## ordered Ga₀.₅Al₀.₅P (space group #156), uniaxially strained by -0.5% along [0001]
GFN1-xTB (tight binding) results
V/N: 21.9 Å^3/atom